Simulation summary

Task: estimate the r2SCAN+U result for rhombohedral cuprous ferrite.
Answer: DOS effective mass of electrons mde 2.66 m0, smallest splitting between the lowest and next conduction bands near the conduction band minimum 0.07 eV, electron effective mass in the lightest direction 1.61 m0, heaviest principal electron mass 2.37 m0, energy separation to the next conduction band at the CBM 0.15 eV and m*_DOS,h 11.82 m0